monoclinic strontium ruthenium oxide Sr2Ru3O8 (C2/m, monoclinic) was studied in r2SCAN, where its net magnetization equals 0.00 Bohr magnetons per atom.